Formula & Space group & System & Theory & γ$_{surf}$ [J/m^2] \\
\hline
LiAu$_6$Sn$_9$ intermetallic & #156 & (01$\bar{1}$1) surface plane & r²SCAN & 0.51 \\
Mo2NiB2 & P4/mbm & (110) surface, no spin & r²SCAN & 3.51 \\